When Ni8Fe2Si in No. 12 is calculated with DFT-r2SCAN, the site-resolved magnetic moment (Fe) is 3.05 μ_B and the site-resolved magnetic moment (Si) is -0.03 μ_B.
We ran r2SCAN+rVV10 on ThFeI in No. 164 and found that its site-resolved magnetic moment (Fe) is 2.28 μ_B and its site-resolved magnetic moment (Th) is -0.36 μ_B.
We ran r2SCAN+rVV10 on Cr4AlLiTe8 in No. 216 and found that its site-resolved magnetic moment (Cr) is 3.14 μ_B.
We ran r2SCAN+rVV10 on Cu2PuBr6 in P21/c and found that its site-resolved magnetic moment (Cu) is -0.13 μ_B and its site-resolved magnetic moment (Pu) is 4.27 μ_B.
We ran r2SCAN+U on RhCuAg2O4 in No. 10 and found that its site-resolved magnetic moment (Cu) is 0.61 μ_B and its site-resolved magnetic moment (Rh) is -0.39 μ_B.
When TiZrMnSe4 in No. 8 is calculated with DFT-r2SCAN, the site-resolved magnetic moment (Mn) is 4.22 μ_B, the site-resolved magnetic moment (Zr) is -0.21 μ_B and the site-resolved magnetic moment (Ti) is -0.96 μ_B.
We ran r2SCAN+U on Ir2FeSr6O12 in No. 12 and found that its site-resolved magnetic moment (Fe) is 3.92 μ_B and its site-resolved magnetic moment (Ir) is 0.71 μ_B.
We ran DFT-r2SCAN on AuCu4Mn in No. 216 and found that its site-resolved magnetic moment (Cu) is 0.00 μ_B.
When GaCo2Y in No. 166 is calculated with DFT-r2SCAN, the site-resolved magnetic moment (Y) is -0.05 μ_B and the site-resolved magnetic moment (Co) is 1.70 μ_B.
When Pd2FeTi in No. 123 is calculated with DFT-r2SCAN, the site-resolved magnetic moment (Ti) is -0.87 μ_B, the site-resolved magnetic moment (Fe) is 2.90 μ_B and the site-resolved magnetic moment (Pd) is 0.09 μ_B.
When AgTi2C in No. 194 is calculated with DFT-r2SCAN, the site-resolved magnetic moment (Ti) is 0.11 μ_B and the site-resolved magnetic moment (Ag) is 0.04 μ_B.
We ran r2SCAN+rVV10 on Np2UNa2Se6 in No. 12 and found that its site-resolved magnetic moment (U) is 2.16 μ_B and its site-resolved magnetic moment (Np) is 3.65 μ_B.